First-principles data

Task: estimate the HSE06 hybrid DFT result for the point defect B$_\text{N}$ in h-BN in P6$_{3}$/mmc, #194 (at the measured lattice, charge +1, spin 1/2, about C1 symmetry, nucleus: B with 2 N at 1.41 to 1.44 Å and 1 B at 1.71 Å, 1.71 Å from the atom with the most spin) (remark: the state is in doubt).
Answer: ¹¹B nuclear quadrupole coupling eQV_zz/h 3.99 MHz, η$_{Q}$ 0.35, Voronoi atomic spin population ρ 0.135 electrons, net s-electron spin within the atom's projector augmented-wave sphere 0.019 electrons and p-orbital spin population in the atom's PAW sphere 0.087 electrons